Calculated properties

According to DFT (PBEsol), Na2LiSb [F-43m] has a calculated direct band gap of 0.996 eV.